Calculated properties

## CoY₂O₄ [Cmce]
r2SCAN results
calculated band gap on the k-point mesh, which may exceed the true gap (0 if below 0.1 eV): 1.19 eV

## Ga₄Co₂Nd [Cmcm]
PBE results
remark: 4f levels left out
calculated band gap on the k-point mesh, which may exceed the true gap (0 if below 0.1 eV): 0.00 eV

## Co₂Ba₅SbO₁₀ [P1]
PBE+U results
calculated band gap on the k-point mesh, which may exceed the true gap (0 if below 0.1 eV): 0.23 eV

## RhV₂B₂ [Pnnm]
PBE results
calculated band gap on the k-point mesh, which may exceed the true gap (0 if below 0.1 eV): 0.00 eV

## Mn₃RbF₁₀ [Pmma]
PBE+U results
calculated band gap on the k-point mesh, which may exceed the true gap (0 if below 0.1 eV): 0.00 eV

## Fe₂V₃Sr₅O₁₅ [P3̄m1]
r2SCAN results
calculated band gap on the k-point mesh, which may exceed the true gap (0 if below 0.1 eV): 0.00 eV

## TiCo₂Ca₃O₈ [P2₁]
r2SCAN results
calculated band gap on the k-point mesh, which may exceed the true gap (0 if below 0.1 eV): 0.14 eV

## Pr2Fe7Hg4In12 [Cmmm]
PBE results
remark: 4f levels left out
calculated band gap on the k-point mesh, which may exceed the true gap (0 if below 0.1 eV): 0.00 eV

## CrCoNaF₆ [P4₂nm]
r2SCAN results
calculated band gap on the k-point mesh, which may exceed the true gap (0 if below 0.1 eV): 1.97 eV

## Mn₃K₅O₆ [I4̄2d]
r2SCAN results
calculated band gap on the k-point mesh, which may exceed the true gap (0 if below 0.1 eV): 0.00 eV

## CrLi₃F₆ [P4̄n2]
r2SCAN results
calculated band gap on the k-point mesh, which may exceed the true gap (0 if below 0.1 eV): 3.38 eV

## Ni₃KCs₂F₉ [P6₃/mmc]
r2SCAN results
calculated band gap on the k-point mesh, which may exceed the true gap (0 if below 0.1 eV): 3.13 eV

## MnBa₂B₂O₆ [R3̄m]
PBE+U results
calculated band gap on the k-point mesh, which may exceed the true gap (0 if below 0.1 eV): 3.82 eV

## MnLiSiO₄ [P2₁2₁2₁]
PBE+U results
calculated band gap on the k-point mesh, which may exceed the true gap (0 if below 0.1 eV): 1.11 eV

## NiNa₃F₆ [P2₁/c]
PBE+U results
calculated band gap on the k-point mesh, which may exceed the true gap (0 if below 0.1 eV): 2.65 eV

## MnBiLiO₄ [Imma]
r2SCAN results
calculated band gap on the k-point mesh, which may exceed the true gap (0 if below 0.1 eV): 0.00 eV